{"compound": "tetragonal SrTiO3", "space_group": "I4/mcm", "system": "silver replacing titanium, charge -3, atom: Sr with 12 O at 2.55 to 3.04 Å, 3.3 Å from the defect", "method": "HSE06 ΔSCF on r²SCAN geometries", "remark": "such values missed their lab check, which had only other elements", "Sr 3d BE shift vs. pristine crystal [eV]": 0.11}
{"compound": "monoclinic HfO2", "space_group": "P21/c", "system": "Si on Hf's site next to Sr on Hf's site, charge -2, atom: Sr with 8 O at 2.27 to 3.13 Å, part of the defect", "method": "PBEsol ΔSCF on r²SCAN geometries", "remark": "such values missed their lab check, which had only other elements", "Sr 3d binding energy minus that of strontium substituting for hafnium in charge state -2 [eV]": 0.58}